crystal & symmetry & functional & result \\
\hline
InGaS2 & P-1, no. 2 & r²SCAN, averaged at 300 K & avg. mh* 0.43 m_0 \\
Mn3CuAu & P4/nmm, no. 129 & DFT (r2SCAN) & crystal density 9.68 g cm⁻³; atomization energy per atom 3.61 eV per atom; Fermi-level density of states 0.30 per eV per atom \\